Simulation summary

Within AM05, TiV2C [Cmcm] is found to have a theoretical band gap of 0.00 eV.
B7N5As2 [I-4m2, No. 119] was studied in HSE, where its theoretical band gap equals 1.01 eV.